monoclinic CdMnSe$_{2}$ (Cm, #8)
functional: PBEsol
calculated band-gap energy: 0.8 eV

V4CrSe4 (I4/m)
functional: PBEsol+DMFT
calculated band-gap energy: 0.0 eV

orthorhombic ordered Hf$_{0.5}$Ti$_{0.5}$O$_{2}$ (Cmmm, #65)
functional: DD-RSH-CAM
calculated band-gap energy: 4.7 eV
experiment: Hf0.5Ti0.5O2 (orthorhombic, Pbcn): optical gap = 3.42 eV (nanostructure, nanocrystalline sputtered film, allowed indirect transition, optical transmission)

tetragonal SrCu$_{4}$Sn$_{2}$ (I4/mcm, #140)
functional: AM05
calculated band-gap energy: 0.0 eV

trigonal Cs$_{2}$LiCrBr$_{6}$ (P$\bar{3}$m1, #164), 120° spiral magnetic order
functional: HSE06
calculated band-gap energy: 3.2 eV

orthorhombic VFeCoPd (Pmmm, #47)
functional: PBEsol+DMFT
calculated band-gap energy: 0.0 eV

rhombohedral Y$_{3}$ScO$_{6}$ (R$\bar{3}$, #148)
functional: DD-r2SCANH
calculated band-gap energy: 7.2 eV

tetragonal MnCu$_{3}$Zn$_{4}$ (P4/mmm, #123), (100) plane strained biaxially by -0.75%
functional: PBEsol+DMFT
calculated band-gap energy: 0.0 eV

trigonal RbCuGeF$_{6}$ (P312, #149)
functional: PBE0
calculated band-gap energy: 3.9 eV

Cd2Mg6S5Te3 (P3m1), +1% biaxial strain in the (0001) plane
functional: LDA
calculated band-gap energy: 0.4 eV

C5H12Cl2N2Pd (P212121), at 1.5 GPa
functional: B3LYP
calculated band-gap energy: 4.0 eV

Li3NbO4 (C2/m)
functional: QSGW
calculated band-gap energy: 5.3 eV

Mg6Zn3HgS2Te8 (Cm), -2% biaxial strain in the (100) plane
functional: DD-r2SCANH+SOC
calculated band-gap energy: 1.3 eV

tetragonal CaYSeS (P4mm, #99)
functional: PBEsol
calculated band-gap energy: 0.0 eV

HfZr3Mo2Si4 (Amm2), +1% biaxial strain in the (001) plane
functional: rMS-RPBEl
calculated band-gap energy: 0.0 eV

FeAu9Cu2 (P4/mmm), on the lattice of FePt9Cu2
functional: PBEsol
calculated band-gap energy: 0.0 eV